DFT results

| Formula | System | Theory | Remark | Result |
|---|---|---|---|---|
| clean copper (111) surface | (dimethylamino)dimethyl(3,3,3-trifluoropropyl)silane adsorbed, surface cell area 0.88 nm² | transition-state theory on rev-vdW-DF2//r²SCAN+rVV10 | this method missed its lab check on desorption; crowded by its periodic images | kB T² d ln k_des/dT for molecular desorption at 250 °C 0.71 eV; log10 k_des (k_des in s⁻¹) for desorption of the intact molecule at 150 °C 10.7; log10 k_des (k_des in s⁻¹) for desorption of the intact molecule at 250 °C 12.4 |
| bare TiN(100) | MoOCl4 adsorbed on a full inhibitor layer of acetylacetone (enol) (bound by Hacac → C5H7O2* + ½ H2; 3.4 per nm²), less one molecule per cell,, 1.78 nm² cell | transition-state theory on r²SCAN+rVV10 | not checked against measurements; its electronic state is in doubt; with estimated vibrations | kB T² d ln k_des/dT for molecular desorption at 400 °C 3.15 eV; log10 of the prefactor of molecular desorption in s⁻¹ at 400 °C 18.9; log10 k_des (k_des in s⁻¹) for desorption of the intact molecule at 250 °C -11.4; log10 k_des (k_des in s⁻¹) for desorption of the intact molecule at 400 °C -4.7; log10 k_des (k_des in s⁻¹) for desorption of the intact molecule at 550 °C -0.4 |
| amorphous SiO2 surface with an OH density of 4.1 nm⁻² | (1,3-cyclohexadiene)(p-cymene)ruthenium adsorbed on a full inhibitor layer of acetic acid (bound by AcOH + OH* → C2H3O2* + H2O; 3.4 per nm²), less one molecule per cell,, surface cell area 1.45 nm² | transition-state theory on r²SCAN+rVV10 | not checked against measurements; one patch of a glass that a learned potential made; the slab has a lower form; with estimated vibrations | kB T² d ln k_des/dT for molecular desorption at 250 °C 0.81 eV; log10 of the prefactor of molecular desorption in s⁻¹ at 250 °C 18.9; log10 k_des (k_des in s⁻¹) for desorption of the intact molecule at 150 °C 9.2; log10 k_des (k_des in s⁻¹) for desorption of the intact molecule at 250 °C 11.1; log10 k_des (k_des in s⁻¹) for desorption of the intact molecule at 350 °C 12.3 |
| amorphous Si3N4 with 4.3 NH2 and 4.3 NH per nm² | tricarbonyl(trimethylenemethane)ruthenium adsorbed, 1.16 nm² cell | transition-state theory on HSE06-D3(BJ)//r²SCAN+rVV10 | not checked against measurements; one patch of a glass that a learned potential made; the slab has a lower form | kB T² d ln k_des/dT for molecular desorption at 250 °C 0.65 eV; log10 k_des (k_des in s⁻¹) for desorption of the intact molecule at 150 °C 9.3; log10 k_des (k_des in s⁻¹) for desorption of the intact molecule at 250 °C 10.8; log10 k_des (k_des in s⁻¹) for desorption of the intact molecule at 350 °C 11.8; log10 k_des (k_des in s⁻¹) for desorption of the intact molecule at 450 °C 12.5 |
| clean tungsten (110) surface | MoCl5 adsorbed on a full inhibitor layer of p-toluidine (bound by toluidine → C7H8N* + ½ H2; 2.0 per nm²), surface cell area 1.48 nm² | transition-state theory on optB88-vdW//r²SCAN+rVV10 | not checked against measurements; each molecule is taken to wait as the bound ion; the adsorbed precursor is ionized, so this holds only at about one per cell; with estimated vibrations | kB T² d ln k_des/dT for molecular desorption at 400 °C 2.64 eV; log10 k_des (k_des in s⁻¹) for desorption of the intact molecule at 250 °C -8.6; log10 k_des (k_des in s⁻¹) for desorption of the intact molecule at 400 °C -2.9; log10 k_des (k_des in s⁻¹) for desorption of the intact molecule at 550 °C 0.7 |
| amorphous HfO2 surface with an OH density of 6.7 nm⁻² | MoF6 adsorbed, surface cell area 1.19 nm² | transition-state theory on rev-vdW-DF2//r²SCAN+rVV10 | not checked against measurements; includes a rearrangement of the surface; one patch of a glass that a learned potential made | kB T² d ln k_des/dT for molecular desorption at 250 °C 1.96 eV; log10 k_des (k_des in s⁻¹) for desorption of the intact molecule at 150 °C -5.9; log10 k_des (k_des in s⁻¹) for desorption of the intact molecule at 250 °C -1.4; log10 k_des (k_des in s⁻¹) for desorption of the intact molecule at 350 °C 1.6; log10 k_des (k_des in s⁻¹) for desorption of the intact molecule at 450 °C 3.8 |
| clean ruthenium (0001) surface | tricarbonyl(trimethylenemethane)ruthenium adsorbed on a full inhibitor layer of aniline (bound by aniline → C6H6N* + ½ H2; 1.9 per nm²), less one molecule per cell,, surface cell area 1.57 nm² | transition-state theory on optB88-vdW//r²SCAN+rVV10 | not checked against measurements; with estimated vibrations | kB T² d ln k_des/dT for molecular desorption at 250 °C 3.21 eV; log10 k_des (k_des in s⁻¹) for desorption of the intact molecule at 150 °C -20.0; log10 k_des (k_des in s⁻¹) for desorption of the intact molecule at 250 °C -12.7; log10 k_des (k_des in s⁻¹) for desorption of the intact molecule at 350 °C -7.8 |
| clean platinum (111) surface | bis(cyclopentadienyl)dimethylhafnium adsorbed, surface cell area 1.07 nm² | transition-state theory on r²SCAN+rVV10 | a lower, reacted state exists; its electronic state is in doubt | kB T² d ln k_des/dT for molecular desorption at 250 °C 2.06 eV; log10 of the prefactor of molecular desorption in s⁻¹ at 250 °C 19.7; log10 k_des (k_des in s⁻¹) for desorption of the intact molecule at 150 °C -4.8; log10 k_des (k_des in s⁻¹) for desorption of the intact molecule at 250 °C -0.1; log10 k_des (k_des in s⁻¹) for desorption of the intact molecule at 350 °C 3.0; log10 k_des (k_des in s⁻¹) for desorption of the intact molecule at 450 °C 5.3 |
| hydroxylated m-ZrO2(-111) slab carrying 4.5 bridging OH per nm² | bis(ethylcyclopentadienyl)ruthenium adsorbed on a full inhibitor layer of aniline (bound by aniline + OH* → C6H6N* + H2O; 2.3 per nm²), surface cell area 1.33 nm² | transition-state theory on ωB97M-V//r²SCAN+rVV10 | not checked against measurements; with estimated vibrations | kB T² d ln k_des/dT for molecular desorption at 250 °C 1.08 eV; log10 k_des (k_des in s⁻¹) for desorption of the intact molecule at 150 °C 5.4; log10 k_des (k_des in s⁻¹) for desorption of the intact molecule at 250 °C 7.9; log10 k_des (k_des in s⁻¹) for desorption of the intact molecule at 350 °C 9.5 |
| amorphous MoO3 with an OH density of 4.1 nm⁻², as a model of native Mo oxide | MoCl5 adsorbed on a full inhibitor layer of 3-hexyne (bound by hexyne + H* → C6H11*; 2.7 per nm²), less one molecule per cell,, surface cell area 1.46 nm² | transition-state theory on optB88-vdW//r²SCAN+rVV10 | not checked against measurements; one patch of a glass that a learned potential made; with estimated vibrations | kB T² d ln k_des/dT for molecular desorption at 400 °C 0.99 eV; log10 k_des (k_des in s⁻¹) for desorption of the intact molecule at 250 °C 9.3; log10 k_des (k_des in s⁻¹) for desorption of the intact molecule at 400 °C 11.5; log10 k_des (k_des in s⁻¹) for desorption of the intact molecule at 550 °C 12.8 |
| clean molybdenum (110) surface | MoO2Br2 adsorbed on a full inhibitor layer of bis(dimethylamino)dimethylsilane (bound by SiMe2(NMe2)2 → SiC6H17N2* + ½ H2; 2.0 per nm²), surface cell area 1.54 nm² | transition-state theory on r²SCAN+rVV10 | not checked against measurements; it binds more strongly between the inhibitors; the adsorbed precursor is ionized, so this holds only at about one per cell; with estimated vibrations | kB T² d ln k_des/dT for molecular desorption at 400 °C 1.42 eV; log10 of the prefactor of molecular desorption in s⁻¹ at 400 °C 17.0; log10 k_des (k_des in s⁻¹) for desorption of the intact molecule at 250 °C 3.3; log10 k_des (k_des in s⁻¹) for desorption of the intact molecule at 400 °C 6.4; log10 k_des (k_des in s⁻¹) for desorption of the intact molecule at 550 °C 8.3 |
| amorphous Al2O3 surface with an OH density of 7.2 nm⁻² | bis(tert-butylimido)bis(dimethylamido)molybdenum adsorbed on a full inhibitor layer of bis(dimethylamino)dimethylsilane (bound by SiMe2(NMe2)2 + H* → SiC4H12N* + C2H7N; 1.8 per nm²), less one molecule per cell,, surface cell area 1.11 nm² | transition-state theory on rev-vdW-DF2//r²SCAN+rVV10 | not checked against measurements; crowded by its periodic images; it binds more strongly between the inhibitors; one patch of a glass that a learned potential made; rates may be too high at low temperature; the slab has a lower form; with estimated vibrations | kB T² d ln k_des/dT for molecular desorption at 250 °C 0.99 eV; log10 k_des (k_des in s⁻¹) for desorption of the intact molecule at 150 °C 7.9; log10 k_des (k_des in s⁻¹) for desorption of the intact molecule at 250 °C 10.2; log10 k_des (k_des in s⁻¹) for desorption of the intact molecule at 350 °C 11.7 |
| a-Si2N2O with NH2, OH and NH surface densities of 1.7, 3.4 and 3.4 nm⁻² | SiH3Cl adsorbed, surface cell area 1.18 nm² | transition-state theory on ωB97M-V//r²SCAN+rVV10 | not checked against measurements; one patch of a glass that a learned potential made; the slab has a lower form | kB T² d ln k_des/dT for molecular desorption at 250 °C 0.37 eV; log10 k_des (k_des in s⁻¹) for desorption of the intact molecule at 150 °C 11.3; log10 k_des (k_des in s⁻¹) for desorption of the intact molecule at 250 °C 12.1; log10 k_des (k_des in s⁻¹) for desorption of the intact molecule at 350 °C 12.7; log10 k_des (k_des in s⁻¹) for desorption of the intact molecule at 450 °C 13.1 |
| amorphous WO3 with 4.1 OH per nm² (a model of tungsten's native oxide) | HfCl4 adsorbed on a full inhibitor layer of (dimethylamino)trimethylsilane (bound by SiMe3(NMe2) + H* → SiC3H9* + C2H7N; 2.7 per nm²), less one molecule per cell,, 1.46 nm² cell | transition-state theory on ωB97M-V//r²SCAN+rVV10 | not checked against measurements; one patch of a glass that a learned potential made; with estimated vibrations | kB T² d ln k_des/dT for molecular desorption at 250 °C 1.21 eV; log10 k_des (k_des in s⁻¹) for desorption of the intact molecule at 150 °C 3.2; log10 k_des (k_des in s⁻¹) for desorption of the intact molecule at 250 °C 6.0; log10 k_des (k_des in s⁻¹) for desorption of the intact molecule at 350 °C 7.8 |
| hydroxylated rutile SnO2(110), with 4.7 terminal OH and 4.7 bridging OH per nm² | (dimethylamino)trimethylsilane adsorbed, surface cell area 1.29 nm² | transition-state theory on r²SCAN+rVV10 | not checked against measurements; a lower, reacted state exists; sensitive to the slab's thickness | kB T² d ln k_des/dT for molecular desorption at 250 °C 0.69 eV; log10 of the prefactor of molecular desorption in s⁻¹ at 250 °C 17.7; log10 k_des (k_des in s⁻¹) for desorption of the intact molecule at 150 °C 9.5; log10 k_des (k_des in s⁻¹) for desorption of the intact molecule at 250 °C 11.1; log10 k_des (k_des in s⁻¹) for desorption of the intact molecule at 350 °C 12.2; log10 k_des (k_des in s⁻¹) for desorption of the intact molecule at 450 °C 12.9 |
| amorphous Ta2O5 surface with an OH density of 4.7 nm⁻² | (ethylcyclopentadienyl)(pyrrolyl)ruthenium adsorbed, surface cell area 1.27 nm² | transition-state theory on rev-vdW-DF2//r²SCAN+rVV10 | not checked against measurements; one patch of a glass that a learned potential made; the slab has a lower form | kB T² d ln k_des/dT for molecular desorption at 250 °C 1.64 eV; log10 k_des (k_des in s⁻¹) for desorption of the intact molecule at 150 °C -0.9; log10 k_des (k_des in s⁻¹) for desorption of the intact molecule at 250 °C 2.9; log10 k_des (k_des in s⁻¹) for desorption of the intact molecule at 350 °C 5.4; log10 k_des (k_des in s⁻¹) for desorption of the intact molecule at 450 °C 7.2 |